crystal	space group	expt.	method	result
AgO (argentic oxide)	P4_2/mmc	AgO (P21/c): density = 7.44 g/cm³ (298 K)	r²SCAN	crystallographic density D_x 7.08 g cm⁻³; energy relative to competing phases -34 meV atom⁻¹; energy of cohesion 3.01 eV atom⁻¹; total density of states (TDOS) at E_F 0.42 per eV per atom
KLaOs4P4	Cmmm	-	r2SCAN+rVV10	ΔH_f -0.64 eV atom⁻¹
O6PbSrTi2	P4mm	-	r2SCANh	magnetization M 0.00 μ_B/atom
BPt2Y	P6_222	-	r²SCAN	G-modulus 54.8 GPa; E-modulus 149 GPa
Li2MnO4Ti	I-4m2	-	r2SCAN+U	max. atomic moment 4.05 Bohr magnetons; volume magnetization μ_0M 0.00 T; energy by which FM order is favored over the best competing order -40 meV per magnetic atom
BiCuSe2	Pnma	BiCuSe2 (phase not stated): formation enthalpy = -105.9 kJ/mol (298 K, EMF)	r2SCAN+rVV10	ΔH_f -0.31 eV atom⁻¹
BaH3Na	I4/mcm	-	HSE06	calculated energy band gap 3.29 eV
O6Si2SrZn	I4/m	-	PBE	mean atomic volume 13.2 A^3/atom
Mg2SiSe4	I-42m	-	r²SCAN	optical dielectric constant calculated with r2SCAN 4.61
ordered Cd0.5Zn0.5S	I-42d	-	r²SCAN	calculated E_g (direct) 1.98 eV
IrNaS2	R-3m	-	r2SCANh	mean atomic volume 17.7 A^3/atom
magnesium aluminium oxide spinel	Fd-3m	-	diffusion Monte Carlo on cohesion (with LDA's fixed nodes, against r2SCAN+rVV10)	change in cohesive energy on going from DFT to diffusion QMC -0.15 eV atom⁻¹